DFT results

When Mg₄SnZnO₆ (space group No. 164) is calculated with LDA, the hole eff. mass (directional harmonic avg.) is 1.567 mₑ.

We ran r²SCAN on LiTi₂IO₆ (space group No. 146) and found that its hole eff. mass (directional harmonic avg.) is 0.840 mₑ.

We ran rev-vdW-DF2 on BaIn2Te2Se2 (space group C2) (remark: doubtful) and found that its hole eff. mass (directional harmonic avg.) is 0.828 mₑ.

When Sn2Zn2S2TeSe (space group Pm) is calculated with rev-vdW-DF2, the hole eff. mass (directional harmonic avg.) is 0.188 mₑ.

We ran rMGGAC on Cs₂Rb₂TeHI (space group No. 44) and found that its hole eff. mass (directional harmonic avg.) is 1.853 mₑ.

When SrCa₂Te₃ (space group No. 164) is calculated with mBJ, the hole eff. mass (directional harmonic avg.) is 0.411 mₑ.

When Y₂In₂AlN₅ (space group No. 166) is calculated with LDA, the hole eff. mass (directional harmonic avg.) is 0.622 mₑ.

When MgSc₂O₄ (space group No. 74) is calculated with GGA-PBEsol (remark: doubtful), the hole eff. mass (directional harmonic avg.) is 2.792 mₑ.

We ran r2SCAN+D3(BJ) on MgCdZn2Te4 (space group I-42m) and found that its hole eff. mass (directional harmonic avg.) is 0.301 mₑ.

When BaSr₂W₂O₉ (space group No. 160) is calculated with r²SCAN (remark: doubtful), the hole eff. mass (directional harmonic avg.) is 1.578 mₑ.

When Mg₄HgSeTe₄ (space group No. 44) is calculated with optPBE-vdW, the hole eff. mass (directional harmonic avg.) is 0.373 mₑ.

We ran r2SCAN+SOC on InGaSe₂ (space group No. 11) and found that its hole eff. mass (directional harmonic avg.) is 0.641 mₑ.

When Sr4GeS5 (space group I4/mmm) is calculated with GGA-PBEsol, the hole eff. mass (directional harmonic avg.) is 0.256 mₑ, the G_VRH is 34.15 GPa, the Hill-averaged Young's modulus is 85.05 GPa, the c11 is 101.3 GPa and the c12 is 47.75 GPa.

When Na₄Ag₂Br₅Cl (space group No. 65) is calculated with GGA-PBEsol, the hole eff. mass (directional harmonic avg.) is 0.793 mₑ, the G_VRH is 11.91 GPa, the Hill-averaged Young's modulus is 31.30 GPa, the maximum zone-centre vibrational frequency of the computational cell is 199.9 cm⁻¹, the ΔE_mix vs. I4/mmm Na₂AgCl₃ and I4/mmm Na₂AgBr₃ is 10.90 meV/atom and the Poisson's ratio (Voigt–Reuss–Hill average) is 0.314.

When Ba₅Se₄Te (space group No. 87) is calculated with GGA-PBEsol, the hole eff. mass (directional harmonic avg.) is 0.448 mₑ, the G_VRH is 21.53 GPa, the Hill-averaged Young's modulus is 54.35 GPa, the c11 is 80.78 GPa and the c12 is 21.54 GPa.

We ran r²SCAN on KRb₃Ag₂Sb₂ (space group No. 6) and found that its hole eff. mass (directional harmonic avg.) is 2.115 mₑ, its maximum zone-centre vibrational frequency of the computational cell is 188.4 cm⁻¹ and its ΔE_mix vs. Cmcm Rb₂AgSb and Cmcm K₂AgSb is 2.636 meV/atom.

We ran r²SCAN on La₂Mn₂O₃S₂ (space group No. 139) (remark: doubtful) and found that its hole eff. mass (directional harmonic avg.) is 2.291 mₑ.

When RbLiGeF₆ (space group No. 149) is calculated with r2SCAN+D3(BJ)-ATM (remark: doubtful), the hole eff. mass (directional harmonic avg.) is 7.837 mₑ.

When MgAl2Se4 (space group I-42m) is calculated with EV93 (remark: doubtful), the hole eff. mass (directional harmonic avg.) is 1.132 mₑ.

We ran r²SCAN on SrVAsO₆ (space group No. 149) (remark: doubtful) and found that its hole eff. mass (directional harmonic avg.) is 6.314 mₑ.

We ran TASK on Pb₂TiF₈ (space group No. 12) (remark: doubtful) and found that its hole eff. mass (directional harmonic avg.) is 1.400 mₑ.

We ran r2SCAN+rVV10 on AgH2N (space group P-421m) (remark: doubtful: the gap is so narrow that the bands may be inverted) and found that its hole eff. mass (directional harmonic avg.) is 2.034 mₑ.

When SnGeTi₂O₆ (space group No. 6) is calculated with rVV10, the hole eff. mass (directional harmonic avg.) is 2.514 mₑ and the maximum zone-centre vibrational frequency of the computational cell is 763.9 cm⁻¹.

When In₂Ga₅P₇ (space group No. 160) is calculated with GGA-PBEsol, the hole eff. mass (directional harmonic avg.) is 0.234 mₑ, the G_VRH is 44.67 GPa, the Hill-averaged Young's modulus is 112.5 GPa, the c11 is 143.1 GPa and the c12 is 46.63 GPa.

We ran GGA-PBEsol on CaPdO3 (space group Cmcm) (remark: doubtful) and found that its hole eff. mass (directional harmonic avg.) is 2.121 mₑ.

We ran AM05 on Lu4Se5S (space group Pm) and found that its hole eff. mass (directional harmonic avg.) is 0.664 mₑ.

When K₅AgO₂Te (space group No. 123) is calculated with AM05, the hole eff. mass (directional harmonic avg.) is 1.934 mₑ.

When CsLiSnBr6 (space group P312) is calculated with r²SCAN (remark: doubtful), the hole eff. mass (directional harmonic avg.) is 4.236 mₑ.

We ran r2SCAN+D3(BJ) on InSiTe₃ (space group No. 148) and found that its hole eff. mass (directional harmonic avg.) is 0.621 mₑ and its maximum zone-centre vibrational frequency of the computational cell is 485.9 cm⁻¹.

When Al₃B₂P₅ (space group No. 160) is calculated with vdW-DF2, the hole eff. mass (directional harmonic avg.) is 0.383 mₑ.

We ran r2SCAN+D3(BJ)-ATM on ZnBi₂SnO₆ (space group No. 146) and found that its hole eff. mass (directional harmonic avg.) is 2.111 mₑ.

We ran GGA-PBEsol on Y₄Sc₂WO₁₂ (space group No. 1) (remark: doubtful) and found that its hole eff. mass (directional harmonic avg.) is 2.689 mₑ.